Within DFT-r2SCAN, the 193Ir Mössbauer spectrum of cubic IrNbRuZn [No. 216] is found to have an isomer shift against Ir metal (Ir) of 0.31 mm/s and a quadrupole splitting (Ir) of 0.00 mm/s. Within DFT-r2SCAN, the 193Ir Mössbauer spectrum of rhombohedral Ga4Ir2RuSr [No. 166] is found to have an isomer shift against Ir metal (Ir) of -0.34 mm/s. The 193Ir Mössbauer spectrum of trigonal AgF6IrNa [No. 163] was studied in DFT-r2SCAN, where its isomer shift against Ir metal (Ir) equals -1.80 mm/s. The 193Ir Mössbauer spectrum of tetragonal AuIrZn [No. 129] was studied in DFT-r2SCAN, where its isomer shift against Ir metal (Ir) equals -0.27 mm/s.